Computed values

Calculations on monoclinic Rb2AgTlF6 (C2/m) with HSE06 yield a minimum distance from F to its nearest neighbors of 2.170 angstrom and a maximum first-shell F–neighbour separation r_max of 2.453 angstrom.
With HSE06+D3, we obtain for monoclinic SiF4 (C2/c) a minimum distance from F to its nearest neighbors of 1.564 angstrom and a maximum first-shell F–neighbour separation r_max of 1.564 angstrom.
With rVV10, we obtain for C28H20F4N6 (P21/m) (at 3 GPa) (remark: doubtful) a minimum distance from F to its nearest neighbors of 1.362 angstrom and a maximum first-shell F–neighbour separation r_max of 1.362 angstrom.
Calculations on monoclinic Cs2HfF4Br2 (C2/m) with r2SCAN (remark: doubtful: two programs disagree under PBEsol) yield a minimum distance from F to its nearest neighbors of 1.973 angstrom and a maximum first-shell F–neighbour separation r_max of 1.973 angstrom.
Calculations on monoclinic AsOF (P21) with rev-vdW-DF2 yield a minimum distance from F to its nearest neighbors of 1.825 angstrom and a maximum first-shell F–neighbour separation r_max of 1.825 angstrom.
With r2SCAN+rVV10, we obtain for monoclinic NiOF3 (C2/m) a minimum distance from F to its nearest neighbors of 1.764 angstrom and a maximum first-shell F–neighbour separation r_max of 2.033 angstrom.
Calculations on monoclinic RbSeO2F (P21/m) with HSE06 yield a minimum distance from F to its nearest neighbors of 1.863 angstrom and a maximum first-shell F–neighbour separation r_max of 1.863 angstrom.
Calculations on monoclinic Na2VS2F (C2/m) with PBEsol yield a minimum distance from F to its nearest neighbors of 2.359 angstrom and a maximum first-shell F–neighbour separation r_max of 2.364 angstrom.
With HSE06, we obtain for orthorhombic K2HfHF5 (Amm2) (remark: doubtful: two programs disagree under PBEsol) a minimum distance from F to its nearest neighbors of 2.059 angstrom.
With r2SCAN, we obtain for tetragonal CdHfF6 (P4/mmm) (remark: doubtful: two programs disagree under PBEsol) a minimum distance from F to its nearest neighbors of 1.902 angstrom.